amorphous In-Ga-Zn-O (In:Ga:Zn = 4:1:1), O atom (bonded to 2 In and 1 Ga at 1.83 to 2.14 Å), melt-quench model no. 2, without defects | r²SCAN with semicore states (remark: such values missed their lab check; a learned potential made the glass) | ¹⁷O C_Q 4.70 MHz
elementary step SiH₄* + Cl* → SiH₃* + HCl* on TiSi(210) with Si termination (b < c < a setting) | RPBE//rev-vdW-DF2 (remark: only an estimate, as no saddle converged) | ETS − EIS, with the reactants adsorbed separately as the initial state 1.30 eV